r²SCAN predicts that MgIn3Sn2 (space group Cmmm) has a mean Bader basin volume (Mg) of 8.5 Å³, a mean Bader basin volume (In) of 27.9 Å³ and a mean Bader basin volume (Sn) of 30.5 Å³.
r2SCAN+rVV10 gives Ag2SbS3 (space group Imm2) a colour CIELAB (L*) of 57, a colour CIELAB (a*) of 6, a colour CIELAB (b*) of -3 and a colour CIELAB (C*) of 7.
r²SCAN gives Ag3Ga2Sn2 (space group P-1) a nearest neighbours (Ag–Ga) of 2.67 Å and a nearest neighbours (Ga–Sn) of 2.91 Å.
r²SCAN predicts that Li3Al3(PO4)3(OH)2F (space group P1) has a formation energy of -2.68 eV/atom.